{"formula": "lanthanum gold zinc silicide (La₂AuZnSi₂)", "sg": "P-6m2", "xc": "PBEsol", "elastic constant C33 [GPa]": 104.0, "elastic constant C44 [GPa]": 48.85, "Drude plasma energy (mean over directions) [eV]": 2.970, "Drude plasma energy (in the basal plane) [eV]": 3.528, "resistivity times mean free path, ρλ (mean over directions) [10⁻¹⁶ Ω m²]": 16.28, "resistivity times mean free path, ρλ (in the basal plane) [10⁻¹⁶ Ω m²]": 11.91}
{"formula": "lithium iron fluoride (LiFeF₆)", "sg": "R-3", "xc": "PBEsol", "elastic constant C33 [GPa]": 47.67, "elastic constant C44 [GPa]": 17.58, "Poisson's ratio (Hill average)": 0.138, "longitudinal speed of sound in a polycrystal [km/s]": 3.379, "transverse speed of sound in a polycrystal [km/s]": 2.189, "elastic Debye temperature [K]": 313.6}
{"formula": "Nb-Mo-Al compound Nb₂Mo₃Al", "sg": "R-3m", "xc": "PBEsol", "elastic constant C33 [GPa]": 356.8, "elastic constant C44 [GPa]": 81.18, "Drude plasma energy (in the basal plane) [eV]": 4.380, "resistivity times mean free path, ρλ (mean over directions) [10⁻¹⁶ Ω m²]": 14.21, "resistivity times mean free path, ρλ (in the basal plane) [10⁻¹⁶ Ω m²]": 13.17, "resistivity times mean free path, ρλ (along c) [10⁻¹⁶ Ω m²]": 16.88}
{"formula": "Pb₃SSe₂", "sg": "P-3m1", "xc": "PBEsol", "elastic constant C33 [GPa]": 80.15, "elastic constant C44 [GPa]": 49.06, "Poisson's ratio (Hill average)": 0.265, "longitudinal speed of sound in a polycrystal [km/s]": 3.449, "transverse speed of sound in a polycrystal [km/s]": 1.950, "elastic Debye temperature [K]": 214.0}
{"formula": "BaMg2O3", "sg": "P-3m1", "xc": "PBEsol", "elastic constant C33 [GPa]": 256.5, "elastic constant C44 [GPa]": 66.14, "Poisson's ratio (Hill average)": 0.285, "longitudinal speed of sound in a polycrystal [km/s]": 6.063, "transverse speed of sound in a polycrystal [km/s]": 3.324, "elastic Debye temperature [K]": 472.7}
{"formula": "Ca-Lu-Ru compound CaLu₂Ru", "sg": "P4/mmm", "xc": "PBEsol", "elastic constant C33 [GPa]": 66.29, "elastic constant C44 [GPa]": 24.54, "Drude plasma energy (mean over directions) [eV]": 3.150, "Drude plasma energy (in the basal plane) [eV]": 2.724, "Drude plasma energy (along c) [eV]": 3.865, "resistivity times mean free path, ρλ (mean over directions) [10⁻¹⁶ Ω m²]": 22.59}
{"formula": "gallium indium aluminum nitride (GaIn₂AlN₄)", "sg": "I-4", "xc": "PBEsol", "elastic constant C33 [GPa]": 212.5, "elastic constant C44 [GPa]": 117.5, "Poisson's ratio (Hill average)": 0.292, "Vickers hardness (empirical estimate) [GPa]": 11.90, "longitudinal speed of sound in a polycrystal [km/s]": 6.626, "transverse speed of sound in a polycrystal [km/s]": 3.591}
{"formula": "yttrium gallium silicide (YGa₂Si₂)", "sg": "P-3m1", "xc": "PBEsol", "elastic constant C33 [GPa]": 114.9, "elastic constant C44 [GPa]": 56.25, "Drude plasma energy (mean over directions) [eV]": 4.805, "Drude plasma energy (in the basal plane) [eV]": 5.436, "Drude plasma energy (along c) [eV]": 3.186, "resistivity times mean free path, ρλ (mean over directions) [10⁻¹⁶ Ω m²]": 18.65}
{"formula": "SnNbS₃Se", "sg": "P3m1", "xc": "rVV10", "elastic constant C33 [GPa]": 43.98, "elastic constant C44 [GPa]": 10.23, "Poisson's ratio (Hill average)": 0.261}
{"formula": "Ag₂HOCl", "sg": "P4mm", "xc": "rVV10", "elastic constant C33 [GPa]": 34.56, "elastic constant C44 [GPa]": 5.27, "Poisson's ratio (Hill average)": 0.456}
{"formula": "radium telluride (RaTe₃)", "sg": "P-42₁m", "xc": "PBEsol+SOC", "elastic constant C33 [GPa]": 44.71, "elastic constant C44 [GPa]": 30.24, "Poisson's ratio (Hill average)": 0.228, "longitudinal speed of sound in a polycrystal [km/s]": 2.782, "transverse speed of sound in a polycrystal [km/s]": 1.652, "elastic Debye temperature [K]": 167.3}
{"formula": "AgCu₂SbTe₄", "sg": "I-42m", "xc": "PBEsol", "elastic constant C33 [GPa]": 68.15, "elastic constant C44 [GPa]": 22.50, "Poisson's ratio (Hill average)": 0.359, "longitudinal speed of sound in a polycrystal [km/s]": 3.486, "transverse speed of sound in a polycrystal [km/s]": 1.635, "elastic Debye temperature [K]": 179.0}